formula & system & method & remark & log10(r$_{net}$ / s⁻¹) per site at 150 °C, competing reactions neglected & log10(r$_{net}$ / s⁻¹) per site at 250 °C, competing reactions neglected & log10(r$_{net}$ / s⁻¹) per site at 350 °C, competing reactions neglected & log10(r$_{net}$ / s⁻¹) per site at 450 °C, competing reactions neglected \\
\hline
amorphous SiO$_{2}$ with 4.1×10¹⁴ OH/cm² & reaction O-H* + Ru(C6H6)(chd) → O-Ru(C6H6)(chd·H)* (Ru(C6H6)(chd) = (benzene)(1,3-cyclohexadiene)ruthenium), in-plane cell area 1.45 nm², pressure of the gas 10 Pa & transition-state theory on r2SCAN+rVV10 & this method missed its lab check on sticking probabilities; a lower path may exist; one patch of a glass that a learned potential made; the product can fall back, so it assumes a further step that takes 1 s; the slab has a lower form & 0.0 & -3.0 & -4.9 & -6.3 \\